Calculated properties

formula & symmetry & case & theory & remark & result \\
\hline
Ti2PtNiSi2 & Pmn21 & neutral Pt vacancy, 24-atom cell & SCAN & - & density of states within about 0.4 eV of the Fermi level 0.525 states/eV per atom \\
O$_{2}$Ti-II & - & vanadium replacing Ti, substitution level 1/8 & DFT (PBEsol) & - & net spin moment of the cell 1 μB; largest spin moment on one atom 0.633 μB \\
InGaSe2 & R3m & sheet, 1 layer & r²SCAN+D3(BJ) & doubtful & ionization potential 6.36 eV \\
CoNiGe2 & Pmc21 & (010) surface, 17.8 Å film & DFT (PBE) & - & work function 4.41 eV \\
monoclinic GaNbS$_{2}$Se$_{2}$ & Pm, #6 & two-dimensional structure, N = 2 layers & PBE+D3(BJ) & doubtful & work function 5.44 eV \\
trigonal Ge$_{5}$Si (11$\bar{2}$0) & P3m1, #156 & 8.1 Å layer with hydrogen surface passivation & DFT (PBE) & - & theoretical band gap 1.04 eV \\
Ge3Sn & P3m1 & (11-20) surface, 8.3 Å film, hydrogen-capped & DFT (r2SCAN) & - & distance between the film's outermost nuclei other than H 6.419 Å; shortest distance between two atoms other than H 2.452 Å \\
alpha-Mg & - & H$_\text{i}^{×}$ defect, calculated in a cell of 36 atoms & DFT (PBE) & - & density of states within about 0.4 eV of the Fermi level 0.386 states/eV per atom \\
Ba2OI2 & Ibam & Te substituting for I, 12.5% Te & DFT (PBE) & - & lattice constant a 7.745 Å; lattice constant b 14.02 Å; lattice constant c 6.832 Å; mean distance from the doped site to its 10 nearest neighbours 3.849 Å; change in volume per atom -0.174 % \\
hexagonal PTi$_{2}$ & P$\bar{6}$2m, #189 & V$_\text{P}^{×}$ defect (site 2 of 2), P-rich case, periodic cell with 27 atoms & DFT (PBEsol) & doubtful: it includes the strain energy of another functional's geometry & defect formation energy 4.24 eV \\
orthorhombic O$_{4}$SiSn (010) & Cmmm, #65 & 6.4 Å thick film & HSE06@PBE & - & ionization potential 8.85 eV \\
PbSnSSe & R3m & (11-20) surface, 6.3 Å film & DFT (LDA) & doubtful: it includes the strain energy of another functional's geometry & surface energy 0.64 J/m² \\